DFT results

Crystal & Space group & System & Functional & Result & lab value \\
\hline
α-BeO & - & - & TPSS & computed direct gap E$_{g}$,dir 7.460 eV & band gap 10.59 eV (ground-state structure, not zinc-blende; at Γ) \\
Pb2HfTiO6 & R3m & +0.5% biaxial strain in the (11-20) plane & PBEsol & conduction-band effective mass 1.09 m₀ & - \\